Calculated properties

Be₂Li₃NaTeS₃ (space group No. 8) / DFT-PBEsol (remark: doubtful: the cell and its end members may not have kept one structure) / formation energy referenced to the Cm phases of NaLi₃Be₂S₄ and NaLi₃Be₂Te₄ 18.52 meV atom⁻¹